DFT results

At the HSE06 level, OsSeS (P213) shows a total magnetic moment per atom of 0.0 μB/atom.